DFT results

Calculations on the (0001) facet of Li2Zr3N4 in P3m1 with r2SCAN yield a surface energy of 0.2 J/m2. With r2SCAN, we obtain for the (10-11) facet of TiMo5HTe8 in P31 a surface energy of 0.3 J/m2. Calculations on the (110) surface of CsZr4N5 in Cmmm with r2SCAN+rVV10 yield a surface energy of 1.2 J/m2. Calculations on the (10-12) facet of ScW2Mo in P3m1 with r2SCAN yield a surface energy of 2.7 J/m2. Calculations on the (010) facet of Ra(NO3)2 in P-1 with r2SCAN+rVV10 yield a surface energy of 0.2 J/m2. With r2SCAN, we obtain for the (115) surface of Ni3Al2Si3 in P4/nmm (no spin) a surface energy of 1.6 J/m2. With r2SCAN+U, we obtain for the (101) surface of BaSrNi4V4O16 in I-4c2 a surface energy of 0.9 J/m2. With r2SCAN, we obtain for the (1-20) facet of Ta35WN18 in P1 a surface energy of 3.0 J/m2. Calculations on the (110) facet of chalcopyrite CuBSe2 with r2SCAN yield a surface energy of 0.3 J/m2. Calculations on the (100) facet of SnWO4 in P213 with r2SCAN yield a surface energy of 0.3 J/m2. Calculations on the (10-11) facet of Y2Ni in P3m1 with r2SCAN (remark: perhaps lowered by a distortion) yield a surface energy of 1.0 J/m2. With PBEsol, we obtain for the (0001) surface of Hf2Zr5B4N4 in R-3m a surface energy of 2.5 J/m2. Calculations on the (100) facet of Mg2Ni3Pt in Cmcm with r2SCAN yield a surface energy of 1.7 J/m2. Calculations on the (100) facet of LiBTeO5 in P-1 with r2SCAN yield a surface energy of 0.5 J/m2. Calculations on the (112) surface of Lu2Co2Ga in Immm (no spin) with PBEsol yield a surface energy of 1.6 J/m2. Calculations on the (0001) facet of Au3In in P63/mmc with r2SCAN+rVV10 yield a surface energy of 1.1 J/m2. Calculations on the (11-24) surface of PrPdSb in P63/mmc with r2SCAN yield a surface energy of 1.0 J/m2. With r2SCAN, we obtain for the (20-21) facet of GdHS in P-6m2 a surface energy of 1.2 J/m2. With r2SCAN+U, we obtain for the (10-1) facet of Al3VO6 in Pc a surface energy of 1.7 J/m2. Calculations on the (112) surface of Th3C4Sb in I-42m with r2SCAN+rVV10 yield a surface energy of 0.8 J/m2. With r2SCAN+rVV10, we obtain for the (100) surface of NaCd2ScHf2S8 in P2221 (remark: may be polar) a surface energy of 0.7 J/m2. With r2SCAN, we obtain for the (001) surface of Cs6Cu3FeTa2Se4S8 in Fddd a surface energy of 0.1 J/m2. With r2SCAN, we obtain for the (010) facet of MgTa2O4 in Pnnm a surface energy of 1.5 J/m2. Calculations on the (103) surface of CuHgBeGaTe4 in I-4 with r2SCAN+rVV10 yield a surface energy of 0.5 J/m2. With r2SCAN+rVV10, we obtain for the (401) facet of CdBe3Se4 in P21 a surface energy of 0.6 J/m2. Calculations on the (10-10) facet of Ca2IrO4 in P-62m with r2SCAN yield a surface energy of 1.0 J/m2. Calculations on the (001) surface of MoZn4In8Sn3P15O in Pm with r2SCAN yield a surface energy of 1.1 J/m2. With r2SCAN, we obtain for the (110) facet of Mn2FeGe in F-43m a surface energy of 1.5 J/m2. With r2SCAN, we obtain for the (010) facet of RbCuHfS3 in Cmcm a surface energy of 0.3 J/m2. With r2SCAN+rVV10, we obtain for the (110) facet of MgSO4 in C2/m a surface energy of 0.4 J/m2. With r2SCAN, we obtain for the (10-1) facet of Gd8AgGa7O24 in P-1 a surface energy of 1.2 J/m2. Calculations on the (10-11) surface of YSi2 in P6/mmm with LDA yield a surface energy of 0.8 J/m2.